According to HSE06, Zr₂In [C2/m, no. 12] (remark: doubtful: it includes the strain energy of another functional's geometry) has a formation energy of -0.30 eV/atom.
At the LDA level, the (11-20) surface of TlCdInBr6 [P312] (7.0 Å film) (remark: doubtful: it includes the strain energy of another functional's geometry) shows a surface energy of 0.19 J/m2.
According to r²SCAN+rVV10, a Sb substitutional on As (next to 4 In) in In₃GaPAs₃ [P1, no. 1] (1 out of 12) has a substitution energy of 0.67 eV.
According to r2SCAN, the (10-11) surface of IrCo [R-3m] (6.8 Å film) (remark: doubtful: this method may have relaxed the cell to another structure than the given one) has a net magnetic moment of 1.14 μB/atom.
According to PBEsol, the (10-10) surface of NiRhF6 [R-3] (4.3 Å film) has a calculated band gap of 0.00 eV.
At the optB88-vdW level, the (110) surface of rock-salt GaN [Fm-3m] (10.5 Å film) (remark: doubtful: it includes the strain energy of another functional's geometry) shows a surface energy of 1.85 J/m2.
According to r2SCAN, Mn substituting for Si (next to 3 Ge and 1 Si) in SiGe [Cm] (1 in 18) has a net spin moment of the cell of 3.003 μB and a largest spin moment on one atom of 3.633 μB.
At the PBEsol level, N substituting for S (3-fold site) in Hf5S8 [R-3m] (1 in 16) shows a substitution energy of 0.28 eV.
At the PBEsol level, Sc₂CuSi₃ [Fmmm, no. 69] shows a density of states within about 0.4 eV of the Fermi level of 0.352 states/eV per atom.
At the r2SCAN level, AuIn [Cmcm] shows a formation energy of -0.27 eV/atom. When AuIn (phase not stated) is measured, the formation enthalpy is -10.8 kcal/mol (298.15 K).
According to EAM (force field), the (100) surface of Ta8W [I4/mmm] (14.7 Å film) has a surface energy of 2.38 J/m2.
According to HSE06, an ultrathin sheet of chromium selenide bromide [Pmmn, no. 59] (2L) has a net magnetic moment of 1.00 μB/atom.